## silicon monotelluride (Cmc2₁), 2D sheet, layer number N = 1
HSE06+D3 results
cleavage energy: 0.21 J m⁻²

## K2NaCdF6 (I4/m), Al substituting for Cd, 1 in 4
HSE06 results
remark: doubtful: it includes the strain energy of another functional's geometry
substitution energy: -9.91 eV

## Ga₂Ge₄La₃, thin (001)-oriented layer, approximately 8 Å thick, indexed in the ordered unit cell, with Zn on the outermost Ga sites
HISS+SOC results
theoretical E_gap: 0.00 eV

## Al₂CeZn₂ (I4/mmm), (100) slab, slab thickness = 4.2 Å
PBEsol results
work function φ: 4.06 eV

## Al₂CuMnPt₂Ti₂ (P-4m2)
r2SCAN+SOC results
density of states N(E) averaged over approximately E_F ± 0.4 eV: 0.368 states/eV per atom

## Nb2VW (P4/mmm), Zr substituting for V, 1 in 8
PBEsol results
remark: not the ground state; doubtful
substitution energy: 0.41 eV

## AsGa₂In₂N₃ (Cm), (010) slab, slab thickness = 5.1 Å
PBEsol results
average nearest-neighbor distance ⟨d_NN⟩: 2.027 Å
film thickness t from the outermost nuclear positions: 4.659 Å
minimum distance between any two atoms: 1.861 Å

## FeCo7Pt8 (C2/m)
GAM results
density of states N(E) averaged over approximately E_F ± 0.4 eV: 1.056 states/eV per atom
spin polarization near E_F: -70.43 %
largest single-site spin moment (m_max): 3.164 μ_B